Simulation summary

SCAN predicts that ordered Hg0.5Mg0.5Se0.5Te0.5 [Pmn21, #31] has a volume of 30.2 Å³ per atom.

GGA-PBEsol predicts that Cd2OSe [P4/nmm, #129] has a volume of 18.4 Å³ per atom.

MACE-MPA-0 (machine-learned potential) predicts that K2AgAsSeS3 [Cm, #8] has a volume of 29.0 Å³ per atom.

rev-vdW-DF2 gives WSI4 [P-1] a volume of 33.6 Å³ per atom.

PET-OMat-S (machine-learned potential) gives ZrSeTe [I212121, #24] a volume of 38.2 Å³ per atom.

PET-OMat-S (machine-learned potential) gives the barium copper tin sulfide BaCu2SnS4 [I222, #23] (at a pressure of 4 GPa) a volume of 22.4 Å³ per atom.

r2SCAN+rVV10 gives the Ta-V-Cr-Rh compound Ta2V2CrRh [P2/m, #10] a volume of 14.6 Å³ per atom.

GGA-PBEsol predicts that the Pd-Ni compound Pd5Ni4 [Immm, #71] (uniaxially strained by -1% along [100]) has a volume of 12.8 Å³ per atom.

MACE-MPA-0 (machine-learned potential) gives the tantalum niobium oxide TaNbO5 [Cm, #8] a volume of 19.2 Å³ per atom.

SOGGA gives Ti2IrPtNi2Zn2 [P-4m2, #115] a volume of 13.2 Å³ per atom.

GGA-PBEsol gives the Pd-Cu-Sn compound Pd2CuSn [Fm-3m, #225] (at a pressure of 4 GPa) a volume of 14.8 Å³ per atom.

r²SCAN gives AuCuAs2O2Se2 [P-4m2, #115] a volume of 15.6 Å³ per atom.